DFT results

[BEEF-vdW against the same mixture relaxed again] Bi1 Sc2 Se1 (space group R-3m), compare: mixture: reaction energy for formation from competing phases with the BEEF-vdW functional = 54 meV atom⁻¹
[BEEF-vdW against the same mixture relaxed again] La2NiSb2 (space group P63/mmc), compare: mixture: reaction energy for formation from competing phases with the BEEF-vdW functional = -7 meV atom⁻¹
[BEEF-vdW against the same mixture relaxed again] Ca1 Li2 O2 (space group P-3m1), compare: mixture: reaction energy for formation from competing phases with the BEEF-vdW functional = 25 meV atom⁻¹
[BEEF-vdW against the same mixture] Ni1 P1 Pd1 (space group P-62m), compare: mixture: reaction energy for formation from competing phases with the BEEF-vdW functional = 29 meV atom⁻¹
[BEEF-vdW against the same mixture relaxed again] hexagonal Al4SiC4, compare: mixture: reaction energy for formation from competing phases with the BEEF-vdW functional = 51 meV atom⁻¹
[BEEF-vdW against the same mixture relaxed again] Bi2 Ge1 Te4 (space group R-3m), compare: mixture: reaction energy for formation from competing phases with the BEEF-vdW functional = 0.0 meV atom⁻¹
[BEEF-vdW against the same mixture relaxed again] O1 Sb3 Zr5 (space group P6_3/mcm), compare: mixture: reaction energy for formation from competing phases with the BEEF-vdW functional = 70 meV atom⁻¹
[BEEF-vdW against the same mixture relaxed again] CuAu-type LiBi, compare: mixture: reaction energy for formation from competing phases with the BEEF-vdW functional = 7 meV atom⁻¹
[BEEF-vdW against the same mixture relaxed again] CoHf2N2 (space group I4/mmm), compare: mixture: reaction energy for formation from competing phases with the BEEF-vdW functional = -14 meV atom⁻¹
[BEEF-vdW against the same mixture relaxed again] ZrMoAl (space group Amm2), compare: mixture: reaction energy for formation from competing phases with the BEEF-vdW functional = 16 meV atom⁻¹
[BEEF-vdW against the same mixture relaxed again] Ag1 Sc2 Se1 (space group Cmcm), compare: mixture: reaction energy for formation from competing phases with the BEEF-vdW functional = 53 meV atom⁻¹
[BEEF-vdW against the same mixture relaxed again] Al3 C1 Zr3 (space group Fd-3m), compare: mixture: reaction energy for formation from competing phases with the BEEF-vdW functional = 64 meV atom⁻¹